First-principles data

We ran DFT-r2SCAN on As1 Mg2 N3 in Cmc21 and found that its dh is 3.7 pC/N, its minimum principal piezoelectric strain coefficient for a field along the polar axis is -6.2 pC/N, its largest shear piezoelectric strain constant is 17.0 pC/N and its highest piezoelectric coupling k² for thickness-shear vibration is 17.1 %.

We ran DFT-r2SCAN on Mg1 O5 Zn4 in Cmc21 and found that its dh is 0.5 pC/N, its minimum principal piezoelectric strain coefficient for a field along the polar axis is -6.2 pC/N, its largest shear piezoelectric strain constant is 17.2 pC/N and its highest piezoelectric coupling k² for thickness-shear vibration is 16.3 %.

When Ca1 Cl2 N2 Sr3 in Cm is calculated with DFT-r2SCAN, the dh is 1.3 pC/N, the largest shear piezoelectric strain constant is 3.39 pC/N and the highest piezoelectric coupling k² for thickness-shear vibration is 0.2 %.

When Cd3 S1 Se2 in Cmc21 is calculated with DFT-r2SCAN, the dh is 0.3 pC/N, the minimum principal piezoelectric strain coefficient for a field along the polar axis is -3.9 pC/N, the largest shear piezoelectric strain constant is 11.32 pC/N and the highest piezoelectric coupling k² for thickness-shear vibration is 2.9 %.

We ran DFT-r2SCAN on Cu2ZnSiSe2S2 in Pmn21 and found that its dh is 0.5 pC/N, its minimum principal piezoelectric strain coefficient for a field along the polar axis is -0.65 pC/N, its largest shear piezoelectric strain constant is 1.9 pC/N and its highest piezoelectric coupling k² for thickness-shear vibration is 0.2 %.

When LiAlTe2 in I-42d is calculated with r2SCAN+rVV10, the dh is 0.0 pC/N, the largest shear piezoelectric strain constant is 5.81 pC/N and the highest piezoelectric coupling k² for thickness-shear vibration is 0.4 %.

We ran DFT-r2SCAN on Mg1 O3 Zr1 in R3c and found that its dh is 3.6 pC/N, its minimum principal piezoelectric strain coefficient for a field along the polar axis is 1.1 pC/N, its largest shear piezoelectric strain constant is 9.3 pC/N and its highest piezoelectric coupling k² for thickness-shear vibration is 3.3 %.

We ran DFT-r2SCAN on Ga1 Mg2 N4 P1 in Pmn21 and found that its dh is 0.1 pC/N, its minimum principal piezoelectric strain coefficient for a field along the polar axis is -3.66 pC/N, its largest shear piezoelectric strain constant is 7.7 pC/N and its highest piezoelectric coupling k² for thickness-shear vibration is 7.7 %.